Calculations on Sn2ZrSe6 [R-3] with HSE06+D3(BJ) yield a theoretical band gap of 0.56 eV.
Calculations on MgAg2SnSe4 [I-42m] (-0.5% biaxial strain in the (100) plane) with HSE06 yield a theoretical band gap of 1.05 eV.
With PBEsol, we obtain for Ti$_6$TaSiC$_4$ [P-6m2, hexagonal] a theoretical band gap of 0.00 eV.
Calculations on Fe$_6$Al$_3$VSi$_2$ [Cmmm, orthorhombic] with LDA yield a theoretical band gap of 0.00 eV.
With HSE06, we obtain for In$_3$GaAlSb$_5$ [R3m, rhombohedral] (+4.5% shear deformation between [0001] and [1-100]) a theoretical band gap of 0.27 eV.
Calculations on Ge$_3$P$_4$ [P6$_3$/m, hexagonal] with SCAN yield a theoretical band gap of 0.00 eV.
With HSE06, we obtain for Lu$_4$S [R-3m, rhombohedral] a theoretical band gap of 0.00 eV.
Calculations on Ba$_2$Ag$_2$SeTeBr$_2$ [P4mm, tetragonal] with HISS+SOC yield a theoretical band gap of 2.26 eV.
Calculations on C-type Y$_2$O$_3$ with mBJ yield a theoretical band gap of 5.97 eV. Experiment gives Y2O3 (Ia-3) a band gap of 5.6 eV (cubic).
With PBEsol, we obtain for SiC [Imm2] (at 10 GPa) a theoretical band gap of 0.18 eV. As measured, SiC (phase not stated) at ambient pressure has a band gap of 3.23 eV (one of several polytypes).
With HSE06, we obtain for Rb$_2$NbF$_4$ [I4/mmm, tetragonal] (remark: doubtful: it relaxed to a cell whose proportions differ from the given one's by over 8%) a theoretical band gap of 0.00 eV.
With HISS, we obtain for Hg5Se2Te3 [R3m] a theoretical band gap of 0.00 eV.
With r2SCAN, we obtain for Cu3AgSi2Se6 [P1] a theoretical band gap of 0.85 eV.
With mBJ, we obtain for CaHfGeO$_5$ [C2/c, monoclinic] ((001) biaxial strain, ε = +3%) a theoretical band gap of 5.66 eV.
Calculations on Na$_2$CdSnS$_4$ [I-4, tetragonal] (+1.12% shear deformation between [110] and [001]) with HISS yield a theoretical band gap of 3.50 eV.
With r2SCAN, we obtain for Pb$_2$NiN$_2$ [I4/mmm, tetragonal] (in the Ca$_2$NiN$_2$ lattice) a theoretical band gap of 0.00 eV.